Calculated properties

Q: What does r²SCAN with independent particles and HSE06's gap, at long wavelengths give for BaNb2O4 (#57) (gap: HSE06, wavelength: 589, thickness: 500)?
A: The zero-frequency IPA refractive index n(0) is 2.79 and the long-wavelength birefringence in the independent-particle approximation is 0.686.

Task: estimate the r²SCAN+rVV10 result for Ca3CdO4 (#129).
Answer: enthalpy of formation -2.8 eV/atom

Q: What does r2SCAN give for AlNbO6Re (#65)?
A: The density ρ is 7.06 g/cc, the energy relative to the most stable decomposition products is 69 meV per atom and the E_coh is 6.39 eV/atom.

Q: What does r2SCAN give for CsGe2Ir4LaSi2 (#99)?
A: The atomic volume is 22 Å³ per atom.